DFT results

WCoB in Pnma, (210) slab, B termination above W | DFT-r2SCAN | mean tensile surface stress (τ11 + τ22)/2 4.2 N/m
Ca2NiAl3 in P63/mmc, (10-10) surface, ending in Ca2Al over 2 Al | DFT-r2SCAN | mean tensile surface stress (τ11 + τ22)/2 1.4 N/m
Fe₄Pt in I4/m, (100) slab, Fe termination above Fe and Pt | DFT-r2SCAN | mean tensile surface stress (τ11 + τ22)/2 2.8 N/m
Ti₃SiC in Cmcm, (010) slab, a half-occupied layer of Si termination above 2 Ti | DFT-r2SCAN | mean tensile surface stress (τ11 + τ22)/2 0.5 N/m
Y₁₀Ge₃Sb₃ in P6̄2m, (101̄1) slab, a half-occupied layer of YGe termination above Y | DFT-r2SCAN | mean tensile surface stress (τ11 + τ22)/2 0.6 N/m
SrPtZn in Pnma, (101) slab, Sr termination above SrPt | DFT-r2SCAN | mean tensile surface stress (τ11 + τ22)/2 0.8 N/m
Sc₅Sn₃ in P6₃/mcm, (0001) slab, a half-occupied layer of Sc termination above Sc₃Sn₃ | DFT-r2SCAN | mean tensile surface stress (τ11 + τ22)/2 0.4 N/m
LaPt3Ga4 in P4/mmm, (102) surface, ending in Ga over PtGa | DFT-r2SCAN | mean tensile surface stress (τ11 + τ22)/2 1.1 N/m
Sc₃P₂ in Pnma, (100) slab, Sc termination above P and Sc | DFT-r2SCAN | mean tensile surface stress (τ11 + τ22)/2 1.1 N/m
La₈CoRuRh₂ in P2/m, (001) slab, a half-occupied layer of Rh termination above 2 La | DFT-r2SCAN | mean tensile surface stress (τ11 + τ22)/2 0.2 N/m
InS in I4/mmm, (211) slab, S termination above In | DFT-r2SCAN | mean tensile surface stress (τ11 + τ22)/2 0.4 N/m
Sb₃AsTe₆ in P2₁/m, (102̄) slab, Te termination above Te and Te | r2SCAN+rVV10 | mean tensile surface stress (τ11 + τ22)/2 0.1 N/m
Sr₂CaAg₂ in P4/mbm, (110) slab, a half-occupied layer of Ca termination above Sr | DFT-r2SCAN | mean tensile surface stress (τ11 + τ22)/2 0.5 N/m
Co9Si4B2 in I-42m, (100) surface, ending in 2 Co over 2 Si | DFT-r2SCAN | mean tensile surface stress (τ11 + τ22)/2 2.1 N/m
C₆H₆O₄ in P2₁/m, (001) slab, H termination above H, C and 2 H | r2SCAN+rVV10 | mean tensile surface stress (τ11 + τ22)/2 0.0 N/m
Ba2InIrO6 in C2/m, (100) surface, ending in BaO (out of Ba2InIrO) over 2 O, BaInIr (out of Ba2InIrO) and O | DFT-r2SCAN | mean tensile surface stress (τ11 + τ22)/2 0.6 N/m
Co₃InN in Pm3̄m, (110) slab, a half-occupied layer of Co termination above CoInN | DFT-r2SCAN | mean tensile surface stress (τ11 + τ22)/2 1.6 N/m
C14 Laves phase MgZn₂, (101̄0) slab, Mg₂Zn termination above 2 Zn | DFT-r2SCAN | mean tensile surface stress (τ11 + τ22)/2 2.0 N/m
SmRhIn in P-62m, (10-10) surface, ending in Sm over Rh | DFT-r2SCAN | mean tensile surface stress (τ11 + τ22)/2 0.8 N/m
CrNb₄S₈ in P6₃/mmc, (0001) slab, a half-occupied layer of Cr termination above 4 S | DFT-r2SCAN | mean tensile surface stress (τ11 + τ22)/2 -0.5 N/m
ZnPdGaO₄ in C2/m, (001) slab, a half-occupied layer of Ga termination above Zn | DFT-r2SCAN | mean tensile surface stress (τ11 + τ22)/2 -0.2 N/m
wolframite-type InVO₄ in P2/c, (010) slab, 2 O termination above In | DFT-r2SCAN | mean tensile surface stress (τ11 + τ22)/2 0.7 N/m
CdZnTeSe in Cc, (010) surface, ending in ZnSe over CdTe | r2SCAN+rVV10 | mean tensile surface stress (τ11 + τ22)/2 0.3 N/m
In₄Te₃ in Pnnm, (010) slab, Te termination above In, In and Te | r2SCAN+rVV10 | mean tensile surface stress (τ11 + τ22)/2 0.4 N/m
Mn3Sn2 in Pnma, (100) surface, ending in 2 Mn over MnSn | DFT-r2SCAN | mean tensile surface stress (τ11 + τ22)/2 0.1 N/m
Ru₃Si in P4/mmm, (001) slab, a half-occupied layer of Si termination above Ru | DFT-r2SCAN | mean tensile surface stress (τ11 + τ22)/2 1.9 N/m
KZn(BH₄)Cl₂ in P2₁/m, (100) slab, a half-occupied layer of K termination above H and Cl | DFT-r2SCAN | mean tensile surface stress (τ11 + τ22)/2 -0.1 N/m
CsAgF₃ in I4/mcm, (100) slab, F termination above CsAgF | DFT-r2SCAN | mean tensile surface stress (τ11 + τ22)/2 0.1 N/m
Sr₅SeS₄ in C2/m, (312̄) slab, Sr₅SeS₄ termination above Sr₅SeS₄ | r2SCAN+rVV10 | mean tensile surface stress (τ11 + τ22)/2 0.9 N/m
YSc₂In₃Se₆ in C2/m, (101̄) slab, 2 Se termination above Se | r2SCAN+rVV10 | mean tensile surface stress (τ11 + τ22)/2 0.4 N/m
MgAg₂Ga in Fm3̄m, (110) slab, MgAg₂Ga termination above MgAg₂Ga | DFT-r2SCAN | mean tensile surface stress (τ11 + τ22)/2 2.2 N/m
Sc₂RuAl₃ in P6₃/mmc, (0001) slab, a half-occupied layer of Al termination above Sc | DFT-r2SCAN | mean tensile surface stress (τ11 + τ22)/2 2.0 N/m